bare InP(110), surface P atom (bonded to 3 In, and to W of the adsorbate; 0.3 Å below the adsorbate-free surface's top heavy atom) beside the adsorbed product of the step WF6 → WF5* + F*, coverage 0.68 per nm²
functional: r²SCAN on r²SCAN+rVV10 geometries
remark: the product may have lower forms; less sure, as electrons probably drifted into a level that the hole pulls down
Bader charge of P (with the core hole, counting its charge): -0.92 e

an extra P atom in amorphous Hf41Si11N48, relaxed from the largest voids, mean over sites
functional: DFT (r2SCAN)
remark: a learned potential made the glass
Bader charge of P (at the easiest hop's saddle): -1.50 e
Bader volume of P (at the easiest hop's saddle): 26.3 Å³
magnetic moment of P (at the easiest hop's saddle): 0 μB
distance from P to its nearest atom (at the easiest hop's saddle): 2.30 Å